{"formula": "fluorinated anatase TiO2(001), with 4.7 terminal F per nm²", "case": "etch step HF(g) → F (on 1 Ti) + H (on 1 O), with the surface's Ti-F formed (HF splitting its H-F bond, starting over Ti and O), 1.28 nm² cell", "xc": "r2SCAN+rVV10", "F-H separation at the saddle point (bond broken in the reaction) [Å]": 1.04, "lower bound on the imaginary frequency of the first-order saddle point [1/cm]": 240}